Computed values

Crystal	Space group	System	Method	Volume change at 1% tensile strain [%]	Volume change at 2.5% tensile strain [%]	Volume change at 5% tensile strain [%]	Volume change at 7.5% tensile strain [%]
HfN	No. 225	tensile loading in the [100] direction, uniaxial stress state	r2SCAN	0.7	1.7	3.5	5.3